r2SCAN predicts that polar orthorhombic (Pca21) Hf0.75Zr0.25O2 with Si on 3.12% of the cation sites (stress-free, one quasi-random Hf23Zr8SiO64 cell, uniform polarization reversal with the polar and spacer layers swapping roles) (remark: not checked against measurements) has an E_reversed − E_initial (dopants fixed in place) of -1.0 meV per formula unit and a spontaneous polarisation along c, taken as half the switched charge of 46.3 μC/cm².
optB88-vdW//rev-vdW-DF2 predicts that the reaction Al(CH3CH(CH2)CH3)2(Me-amd)* → Al(CH3CH(CH2)CH3)(Me-amd)* + CH3CH(CH2)CH3* on Al/Cu-terminated θ-CuAl2(101) (Me-amd: N,N'-dimethylacetamidinate) (remark: this method puts whole depositions too far uphill) has a surface reaction energy ΔE, each adsorbate in its own cell of -0.18 eV.
transition-state theory on HSE06-D3(BJ)//r2SCAN+rVV10 with a ωB97M-V cluster correction gives the reaction N-Ti(NMe2)3* + N2H4 → N-Ti(NMe2)2(NHNH2)* + HNMe2 (co-reactant's ligand exchange; following N-H* + Ti(NMe2)4 → N-Ti(NMe2)3* + HNMe2; the grafted Ti is bonded to one NH of the surface) on β-Si3N4(0001) with 6.0 NH2 and 6.0 NH per nm² (1.50 nm² cell) (remark: r2SCAN+rVV10 missed its lab check on barriers) a common logarithm of the rate coefficient in s⁻¹ for reaction from the adsorbed state at T = 300 °C of 4.6 and a common logarithm of the rate coefficient in s⁻¹ for reaction from the adsorbed state at T = 400 °C of 5.9.
HSE06 on r2SCAN geometries predicts that a Ga atom (neighbours O at 1.85, 1.85, 1.86 and 1.92 Å; nearest metal Ga at 3.00 Å; 2.15 Å from the defect) at an O vacancy with one H 2.3 Å away (charge 0; as H on metal; the missing O was bonded to 3 Ga; the metals nearest to the vacant site are Ga at 1.8 Å, Ga at 2.0 Å, Ga at 2.2 Å, Ga at 3.1 Å and Zn at 3.4 Å) in amorphous Ga-Zn oxide (Ga:Zn = 5:1) (remark: a learned potential made the glass; this form is never the stable one in HSE06) has an integrated s spin density within the atom's PAW sphere of 0.002 electrons, a p spin population ρp inside the atom's PAW sphere of 0.010 electrons and a d contribution to the atomic spin moment inside the PAW sphere of 0.008 electrons.
r2SCAN predicts that an O atom (bonded to 2 Ga and 2 Zn; 3.02 Å from the defect) at an O vacancy holding two H (charge 0; as two H on metals; the missing O was bonded to 2 Ga and 1 Zn; nearest metals Ga at 1.8 Å, Ga at 1.9 Å, Zn at 2.4 Å, Zn at 2.6 Å and Ga at 3.4 Å) in amorphous GaZnO_x (Ga/Zn = 1/1) (remark: not checked against measurements; a learned potential made the glass; includes a lasting rearrangement of the glass; with the core hole its sign may differ) has an initial-state oxygen 1s core-electron binding energy minus its mean value in the film without defects of 0.47 eV and an initial-state O 1s core-level binding energy shift relative to the same atom in the defect-free structure of 0.01 eV.
DD-RSH-CAM predicts that Ca at the B position in BN (space group F-43m) (remark: not converged with the cell's size; this method missed its lab check) has a (−/0) thermodynamic transition level above the valence band edge of 1.92 eV and a (−/0) thermodynamic transition level below the conduction band edge of 4.62 eV.
RPBE predicts that a single Ni adatom on Cu(110) under 1.5% of biaxial compression (remark: the same calculation in r2SCAN+rVV10 missed its lab check on metal adatoms) has an adatom adsorption energy, E_ads = E(slab+atom) − E(slab) − E(atom) of -3.297 eV.
r2SCAN+rVV10//rev-vdW-DF2 gives the reaction CH* → C* + H* on Al-terminated Ni2Al3(10-11) (remark: the same calculation in rev-vdW-DF2 missed its lab check) an Ea from the adsorbed reactant of 2.11 eV.
r2SCAN gives Al at the Ga position neighboring an O self-interstitial in β-Ga2O3 (charge 0, at a 6-fold site of Ga and a 3-fold site of O, C1 symmetry, atom: the defect's O, with 1 O and 1 Ga as neighbours) an Einstein wavenumber ν̃_E in the stiffest direction with the remaining atoms held fixed of 752 cm⁻¹, a single-atom vibrational frequency along the axis of intermediate stiffness with all other atoms frozen of 450 cm⁻¹ and an Einstein wavenumber along the softest principal axis (all other atoms fixed) of 238 cm⁻¹.
LAK on r2SCAN geometries gives a Zn atom (bonded to 5 O; 3.95 Å from the defect) at an O vacancy with one H 6.8 Å away (charge +1; as H on metal; the missing O was bonded to 2 In, 1 Ga and 1 Zn; the metals nearest to the vacant site are Zn at 1.9 Å, In at 1.9 Å, Ga at 2.3 Å, In at 2.5 Å and In at 3.4 Å) in amorphous In-Ga-Zn oxide (In:Ga:Zn = 3:2:1) (remark: such values missed their lab check; a learned potential made the glass; includes a lasting rearrangement of the glass) a C_Q (e²qQ/h) of ⁶⁷Zn of -25.0 MHz.
r2SCAN predicts that Sn segregated to the coincidence interface between Ru(0001) and Ta-terminated TaN(0001) in the WC structure (one solute atom per 1.01 nm², matched at 16:13 surface cells, rotated by 13.9°, TaN strained by 2.2% and 2.2%) (remark: not checked against measurements; an idealized interface, with no sites tried inside the TaN) has a solute segregation energy to the lowest-energy site from a substitutional site in bulk Ru (negative if bound) of -0.46 eV.
HSE06 ΔSCF on r2SCAN+rVV10 geometries predicts that an O atom (in C3H9O5Si; bonded to 2 O) of the adsorbed product of the step O-SiMe(OMe)2* + O3 → O-Si(OMe)2(OOOMe)* (earlier: SiMe(OMe)3 binds at O-H and loses OMe as MeOH) on low-cristobalite SiO2 (101) facet terminated by single silanols at 4.9/nm² (coverage 0.61 per nm²) (remark: its lab check passed, but had no case like this; the product may have lower forms; less sure, as electrons probably drifted into a level that the hole pulls down) has an EB(O 1s) (adsorbate-free surface E_vac = 0, calibrated to one experimental line) of 540.98 eV and an O 1s binding energy shift relative to the substrate peak of 3.02 eV.
HSE06 on r2SCAN geometries predicts that an O atom (bonded to 1 Ga and 2 Zn; 3.46 Å from the defect) at an O vacancy holding two H (charge 0; as two H on metals; the missing O was bonded to 4 Zn; nearest metals Zn at 1.8 Å, Zn at 2.1 Å, Zn at 2.4 Å, Zn at 2.8 Å and Ga at 3.4 Å) in amorphous indium gallium zinc oxide with an atomic ratio of In:Ga:Zn = 1:3:6 (remark: such values missed their lab check; a learned potential made the glass) has a ¹⁷O quadrupole coupling C_Q (eQV_zz/h) of 5.06 MHz.
LAK on r2SCAN geometries predicts that a Ga atom (bonded to 4 O at 1.82 to 1.86 Å) (the 2nd highest in coupling of 3 such) in amorphous indium gallium zinc oxide with an atomic ratio of In:Ga:Zn = 1:3:2 (defect-free, quenched sample 8) (remark: such values missed their lab check; a learned potential made the glass; the sign means little, as η is near 1) has a nuclear quadrupole coupling constant C_Q of ⁷¹Ga of 13.4 MHz.
PBEsol ΔSCF on r2SCAN+rVV10 geometries gives a surface N atom (bonded to 5 Ti, and to Al of the adsorbate; level with the adsorbate-free surface's top heavy atom) beside the adsorbed product of the step AlMe2Cl → AlMeCl* + Me* on bare, unpassivated (100) TiN (coverage 0.86 per nm²) (remark: its lab check passed, but had no case like this; the program warned about the relaxation's electronic state; the product may have lower forms) a N 1s core-level binding energy relative to EF (calibrated against one experimental peak) of 397.31 eV and a N 1s binding energy shift relative to the substrate peak of -0.13 eV.
HSE06 gives S on O's site next to Sr on Hf's site in monoclinic HfO2 (space group P21/c) (charge +1, spin 1/2, on the O site with 3 Hf at a mean 2.08 Å, about C1 symmetry, nucleus: Hf with 7 O at 2.09 to 2.25 Å and 1 S at 2.57 Å, 2.57 Å from the atom with the most spin) (remark: this charge is never the stable one; the isotropic part lacks core polarization) an isotropic hyperfine coupling constant of ¹⁷⁷Hf of -6.34 MHz and an axial part (A∥ − A_iso)/2 of the ¹⁷⁷Hf hyperfine tensor of 0.41 MHz.
optB86b-vdW on r2SCAN geometries gives Sc on V's site in VN (space group P-6m2) (rich limits set by the pure elements or spontaneous vacancies, ignoring other compounds) (remark: not checked against measurements) a heat of solution of bulk scandium at the V-rich limit of 1.03 eV and a heat of solution of bulk scandium at the N-rich limit of -1.71 eV.
optB86b-vdW on r2SCAN geometries gives Sb migration by the vacancy mechanism in TiTaN2 (space group I41/amd) (an ordered alloy, on N's site, paired with a vacancy of N) (remark: the same calculation in r2SCAN missed its lab check) an Ea for diffusion at constant cv of 1.82 eV.
r2SCAN+rVV10 predicts that the ligand transfer F* + AlCl3 → Cl* + AlFCl2, which hands Cl to a top Mg atom (originally bonded to 5 F) on MgF2(110) slab (1.58 nm² cell) (remark: not checked against measurements) has a pre-reaction adsorption energy, negative for a bound state of -2.46 eV.
PBEsol ΔSCF on r2SCAN+rVV10 geometries predicts that a Si atom (bonded to 2 Cl, and to 3 Mo of the surface) of intact adsorbed SiCl2 on pristine molybdenum (110) substrate (coverage 0.89 per nm²) (remark: not checked against measurements; at best metastable, as a reacted form is lower) has a Si 2p3/2 BE shift from Si with 2 bonded Cl neighbors in SiCl2 vapor (WF of the adsorbate-free surface added) of -4.31 eV.
r2SCAN molecular dynamics gives one impact of a neutral 50 eV Ar atom on 1L-MoS2 (incident at 75° from the normal, on a line that passes 1.18 Å from S at the top and 0.63 Å from S at the top, slab at 0 K, depths below the host's highest atom, negative above it) (remark: one trajectory, not a mean) a nearest-neighbor distance dNN of the projectile at 25.9 fs of 2.74 Å, a nearest-neighbor distance dNN of the projectile at 30.1 fs of 2.63 Å, a nearest-neighbor distance dNN of the projectile at 55.6 fs of 2.13 Å, a nearest-neighbor distance dNN of the projectile at 61.7 fs of 1.88 Å, a nearest-neighbor distance dNN of the projectile at 73.4 fs of 2.48 Å and a nearest-neighbor distance dNN of the projectile at 95.6 fs of 3.29 Å.
vdW-DF2 gives ClF3/Al(111), clean surface (coverage 0.91 per nm², reacted: split into Cl (on Al) and 3 × F (on Al), 3 Cl-F bonds opened) (remark: the slab relaxes otherwise than in r2SCAN+rVV10) a shortest F(adsorbate)-Al(surface) bond length of 1.67 Å.
LAK on r2SCAN geometries gives a Zn atom (bonded to 4 O at 1.95 to 2.05 Å) in amorphous indium gallium zinc oxide with an atomic ratio of In:Ga:Zn = 2:1:2 (defect-free, quenched sample 7) (remark: such values missed their lab check; a learned potential made the glass) a C_Q (e²qQ/h) of ⁶⁷Zn of 8.2 MHz.
HISS gives an O vacancy near the interface of SiO2 on Si3N4 (model 2) (3.2 Å into the amorphous SiO2 from interface 1, at a site bonded to 2 Si) (remark: one site in one model; shallow levels aren't counted) a stable charge state at the VBM of amorphous Si3N4 of 2 e and a defect charge state with the Fermi level at the conduction band edge of amorphous Si3N4 of -1 e.